Calculated properties

crystal; symmetry; case; method; remark; result
reaction Ru(CH2CHCHCH2)(PhEt)* → Ru(cyclo[C(CHCH3)CHCHCHCHCH])(CH2CHCHCH2)* + H* on Ru(0001) precovered with 7.5 CO per nm²; -; 1.59 nm² cell, PhEt: ethylbenzene; harmonic transition-state theory on r2SCAN+rVV10//rev-vdW-DF2; "the same calculation in rev-vdW-DF2 missed its lab check on clean surfaces' barriers; an adsorbate's ring lies on the surface, and has nearly left its metal; an adsorbed state may be short-lived; may be too fast, as any rise to the separated fragments isn't counted"; "log10(kf/s⁻¹) at 200 °C 6.8; log10(kf/s⁻¹) at 300 °C 8.0; log10(kf/s⁻¹) at 400 °C 8.8"
elemental silicon; -; Te_{Si}–Te_{Si} pair, charge +1, spin 1/2, about C3v symmetry, nucleus: Si with 4 Si at 2.35 to 2.36 Å, 4.49 Å from the atom with the most spin, mean of 3 alike; r2SCAN on HSE06 geometries; "probably depends on the cell's size; the isotropic part lacks core polarization"; "isotropic hyperfine interaction with the ²⁹Si nucleus -18.4 MHz; axial spin-dipolar term b of the ²⁹Si A-tensor (A∥ = a_iso + 2b) -0.28 MHz"
N on Si's site near the interface of pseudomorphic Si0.75Ge0.25 on Si(001); -; 0.3 Å into the Si0.75Ge0.25 from interface 1, at a site bonded to 1 Ge + 3 Si; TASK; "one site in one model; the same calculation in HSE06 missed its lab check"; thermodynamic charge transition level ε(0/-1) referenced to the Si0.75Ge0.25 valence band maximum 0.47 eV
the second transition state in the aqueous cleavage of the Sn-O bond of Sn(OH)3-OSn(OH)3 (a cluster model of SnO2) by HO2⁻ (keeping its O-O bond); -; "3 further explicit waters, etchant at 1 mol/L, a path on which the metal first binds the new group; at this point: H transfer"; B3LYP-D4/C-PCM; -; "Sn–O(leaving group) distance 2.152 Å; imaginary frequency magnitude 456 cm⁻¹"
H interstitial near the SiO2/4H-SiC(11-20) interface; -; 4.3 Å into the amorphous SiO2 from interface 1, bonded to 1 O at charge +1, bonded to 1 Si at charge -1, Fermi level at the VBM of 4H-SiC, against H2 molecules; HSE; "one site in one model; not converged with the cell's size; not checked against measurements"; E_form(q = +1) -0.91 eV
hydroxylated wurtzite ZnO(0001), with 5.6 bridging OH per nm²; -; recoil ejection of Zn from the surface, Zn knocked outward at 0° to the surface normal, starting 2.37 Å below the highest atom, 4 Zn-O bonds to the substrate, 1.08 nm² supercell at 0 K; r2SCAN molecular dynamics; "not checked against measurements; may be off, as the trajectory didn't conserve energy well; it passes close to another atom; from the kinematics of one elastic head-on hit from behind, so not a sputtering threshold"; "minimum incident He ion energy to reach the recoil threshold 55.1 eV; minimum incident Ne ion energy to reach the recoil threshold 16.6 eV; minimum incident Ar ion energy to reach the recoil threshold 12.7 eV; minimum incident Kr ion energy to reach the recoil threshold 12.2 eV; minimum incident Xe ion energy to reach the recoil threshold 13.5 eV; electron energy at which the maximum energy transfer T_max equals the threshold recoil energy 280 keV"
tetragonal moly disilicide; No. 139; manganese interstitial migration; PBEsol on r2SCAN geometries; -; magnetic moment of Mn at the transition state 1.30 μB
ordered Hf0.5Zr0.5O2; No. 65; Y_{Hf}; HSE; "a lower state may be missing; the host's gap may be too narrow; not checked against measurements"; "(1+/1-) CTL above the VBM 0.42 eV; (1+/1-) CTL below the CBM 4.94 eV"
α-cristobalite SiO2(101) surface with 4.9 single silanol groups/nm²; -; "reaction O-SiH2(NEt2)* + H2O2 → O-SiH2(OOH)* + HNEt2 (co-reactant's ligand exchange; following O-H* + SiH2(NEt2)2 → O-SiH2(NEt2)* + HNEt2; the grafted Si is bonded to one O of the surface), simulation box cross-sectional area: 1.63 nm2"; transition-state theory on RPBE//r2SCAN+rVV10; "r2SCAN+rVV10 missed its lab check on barriers; other bonds change too"; "base-10 log of the elementary-step rate constant, in s⁻¹, from the adsorbed initial state at 300 °C 6.1; base-10 log of the elementary-step rate constant, in s⁻¹, from the adsorbed initial state at 400 °C 7.1"
alpha-aluminum(III) oxide; -; F_{O}–Hf_{Al} pair, charge +1, spin 1/2, about C1 symmetry, nucleus: Al with 5 O at 1.77 to 2.03 Å, 2.8 Å from the atom with the most spin; PBEsol on HSE06 geometries; -; spin density integrated over the atom's Voronoi cell 0.134 electrons
TiO2(101) (anatase, clean surface); -; "C atom (bonded to 3 H and Ga; one of 3 alike) of intact adsorbed GaMe3, adsorption density 0.86 nm⁻²"; PBEsol ΔSCF on r2SCAN+rVV10 geometries; its lab check passed, but had no case like this; C 1s binding energy (referenced to the vacuum level of the adsorbate-free surface, calibrated to one measured line) 288.39 eV
ZrO2 in the polar orthorhombic Pca2_1 structure with N substituted on 3.12% and Cl on 3.12% of the anion sites; -; zero stress, Zr32O60N2Cl2 supercell, homogeneous polarization switching via the tetragonal phase; GGA-PBEsol; "the same calculation in r2SCAN+rVV10 missed its lab check; real films switch at far lower fields"; "forward intrinsic coercive field (maximum-slope estimate from the switching path) 11.3 MV/cm; intrinsic coercive field for backward switching, from the steepest slope of the energy path 9.4 MV/cm"
Al dangling bond (backed by three N) near the interface of Si3N4 on the polar faces of Al0.25Ga0.75N; -; 0.7 Å into the Al0.25Ga0.75N from interface 1, the metal face, (0001), of Al0.25Ga0.75N against Si3N4, total charge 0, reaction: Al• + H2 → Al-H + H; HISS; "one path at one site in one model; not checked against measurements"; reaction energy from isolated reactants to isolated products 0.79 eV
ZrCp(NMe2)3 adsorbed on bare bixbyite Y2O3(111); -; non-dissociative adsorption, θ = 0.52 nm⁻²; rev-vdW-DF2//r2SCAN+rVV10; not checked against measurements; Ead (negative values indicate attraction to the surface) -2.41 eV
gas-phase dissociation Y(OH)(OiPr)2 → Y(OiPr)2 + OH; -; -; B2GP-PLYP-D3(BJ)//ωB97X-D3(BJ); not checked against measurements; ΔE_diss(0 K) 5.21 eV
clean GaP(110); -; "etch step *PH2 + *PH → *P + PH3(g) (PH3 forming from PH2 and a neighbouring PH; once the site has reacted with 3 HCl), simulation box with 1.25 nm² in-plane area"; r2SCAN+rVV10; "its k-points omit Γ, so the gap may be too wide; the product's form varies between like surfaces"; computed Eg (thin slab with surface states, after the step, any gaseous product desorbed) 1.74 eV